Computed values

crystal & symmetry & system & theory & remark & result \\
\hline
MnIn & P4/mmm & - & GGA-PBEsol & - & electronic DOS in a window of about ±0.2 eV centered on the Fermi energy 0.645 states/eV per atom; average Fermi velocity 4.136 10⁵ m/s; spin polarization near the Fermi level -24.37 %; Hill-averaged shear modulus G_H 55.74 GPa; Hill-averaged Young's modulus 140.4 GPa; single-crystal elastic constant C11 190.5 GPa \\
NiPtPdTe6 & No. 149 & - & HSE06 hybrid DFT & - & electronic DOS in a window of about ±0.2 eV centered on the Fermi energy 0.302 states/eV per atom \\
Zr4HfN4 & No. 87 & - & OFR2 & - & electronic DOS in a window of about ±0.2 eV centered on the Fermi energy 0.435 states/eV per atom \\
PdPt2TeSe5 & No. 8 & - & HSE06 hybrid DFT & doubtful & electronic DOS in a window of about ±0.2 eV centered on the Fermi energy 0.174 states/eV per atom \\
Ta2Hf3C3N2 & No. 139 & - & HSE06 hybrid DFT & - & electronic DOS in a window of about ±0.2 eV centered on the Fermi energy 0.265 states/eV per atom \\
NiTa7 & No. 139 & - & HSE06 hybrid DFT & - & electronic DOS in a window of about ±0.2 eV centered on the Fermi energy 0.524 states/eV per atom \\
Ga4MgLi3 & No. 115 & - & r2SCAN meta-GGA & - & electronic DOS in a window of about ±0.2 eV centered on the Fermi energy 0.309 states/eV per atom \\
AlB2-type TaB2 & P6/mmm & +1.2% uniaxial strain along [11-20] & MS2 & - & electronic DOS in a window of about ±0.2 eV centered on the Fermi energy 0.325 states/eV per atom; average Fermi velocity 8.977 10⁵ m/s; ΔE vs. the undeformed cell 2.232 meV per atom; stress along the uniaxial loading direction (positive for tension) 6.486 GPa \\
ordered Sc2P0.5As0.5Bi & No. 10 & - & r2SCAN+rVV10 & - & electronic DOS in a window of about ±0.2 eV centered on the Fermi energy 0.213 states/eV per atom \\
Pd3Se4 & No. 12 & uniaxial [100] strain of -1.5% & HSE06 hybrid DFT & - & electronic DOS in a window of about ±0.2 eV centered on the Fermi energy 0.344 states/eV per atom \\
Ga2Hg2Sr & No. 129 & +1% biaxial strain parallel to (110) & r2SCAN meta-GGA & doubtful & electronic DOS in a window of about ±0.2 eV centered on the Fermi energy 0.325 states/eV per atom \\
CoFe7 & No. 225 & - & r2SCAN+rVV10 & doubtful: the average over energy may be far from the value at the Fermi level itself, and can even change the other way & electronic DOS in a window of about ±0.2 eV centered on the Fermi energy 0.852 states/eV per atom \\
D022 vanadium trialuminide & No. 139 & - & GGA-PBEsol & - & electronic DOS in a window of about ±0.2 eV centered on the Fermi energy 0.250 states/eV per atom; average Fermi velocity 2.131 10⁵ m/s \\
GaBiSe2Te & P3m1 & +0.8% biaxial strain in the (0001) plane & r2SCAN+D3(BJ) & - & electronic DOS in a window of about ±0.2 eV centered on the Fermi energy 0.050 states/eV per atom; ΔE vs. the undeformed cell 0.979 meV per atom; mean in-plane stress (negative in compression) 0.760 GPa \\
PbCu2S2Te & No. 44 & - & DFT-LDA & - & electronic DOS in a window of about ±0.2 eV centered on the Fermi energy 0.730 states/eV per atom \\
Pd2PtCu5 & Cmmm & on the lattice of Pd2PtNi5 & GGA-PBEsol & - & electronic DOS in a window of about ±0.2 eV centered on the Fermi energy 0.499 states/eV per atom \\
TaZrHfS6 & - & sheet, in-plane ε_xx = ε_yy = +1.2% & r2SCAN meta-GGA & - & electronic DOS in a window of about ±0.2 eV centered on the Fermi energy 0.365 states/eV per atom; ΔE vs. the undeformed cell 3.431 meV per atom; average in-plane stress σ_2D (+ tensile, − compressive) 1.232 N/m \\
Al6Cu & No. 12 & under an applied pressure of 15 GPa & GGA-PBEsol & - & electronic DOS in a window of about ±0.2 eV centered on the Fermi energy 0.308 states/eV per atom \\
VRh & P4/mmm & +1% uniaxial strain along [100] & optB88-vdW & - & electronic DOS in a window of about ±0.2 eV centered on the Fermi energy 1.147 states/eV per atom; average Fermi velocity 4.242 10⁵ m/s; ΔE vs. the undeformed cell 1.244 meV per atom; stress along the uniaxial loading direction (positive for tension) 2.883 GPa \\
Zr2CuAsP & P3m1 & at 5 GPa & AM05 & - & electronic DOS in a window of about ±0.2 eV centered on the Fermi energy 0.491 states/eV per atom \\
ordered BaAg2In1.5Ga0.5 & No. 115 & - & GGA-PBEsol & doubtful & electronic DOS in a window of about ±0.2 eV centered on the Fermi energy 0.676 states/eV per atom \\
CuTiZr & No. 129 & - & LAK & - & electronic DOS in a window of about ±0.2 eV centered on the Fermi energy 0.530 states/eV per atom \\
Zn2Rh3Lu3Mg & No. 38 & in the unit cell of MgY3Rh3Zn2 & WC & - & electronic DOS in a window of about ±0.2 eV centered on the Fermi energy 0.507 states/eV per atom \\
VZr3 & No. 63 & - & MS1 & - & electronic DOS in a window of about ±0.2 eV centered on the Fermi energy 1.222 states/eV per atom \\